tetragonal TiOF (space group P4<sub>2</sub>/m), double counting: following, bands: r2scan, kelvin: 600, wavelength: 5000 by r2SCAN+DMFT at 600 K with no U on the anions → DMFT reflectance at 5000 nm 12 %, DMFT-calculated linear absorption coefficient for 5000 nm light 0.0 per μm, E(α = 5 μm⁻¹) in DMFT (insulator) 1.5 eV, fraction of incident solar energy absorbed by the 200 nm insulating layer in DMFT 47 %